First-principles data

amorphous SiO2 with 4.1 OH per nm², reaction [CH3O3S]* + MoO2Cl2 → Cl* + [CH3O3S]MoO2Cl at a full inhibitor layer of methanesulfonic acid (bound by MeSO3H + OH* → CH3SO3* + H2O; 3.4 per nm²), less one molecule per cell,, 1.45 nm² cell, gas at 10 Pa by transition-state theory on rev-vdW-DF2//r2SCAN+rVV10 (remark: not checked against measurements; one patch of a glass that a learned potential made; the slab has a lower form; with estimated vibrations) => decadic logarithm of the rate coefficient in s⁻¹ for reaction out of the adsorbed state at 400 °C 0.7